C interstitial near the interface of SiO$_2$ on the (0001) and (000-1) faces of 4H-SiC, model 3 (a-SiO$_2$/4H-SiC(000-1) C-face, interface 2, 5.0 Å into the a-SiO$_2$, q = +2: 1 O + 1 Si neighbours, q = -2: 1 O + 2 Si neighbours) was studied in HSE06 (remark: one site in one model; one charge is only metastable; includes a wider rearrangement of the stack; this method missed its lab check), where its defect level (0/-1) above E$_V$ of 4H-SiC equals 3.59 eV, its 0/-1 transition level below the CBM of 4H-SiC equals -0.46 eV, its (0/-1) charge transition level above the VBM of amorphous SiO$_2$ equals 6.09 eV and its E$_C$ − E$_t$ (0/-1, a-SiO$_2$) equals 1.38 eV.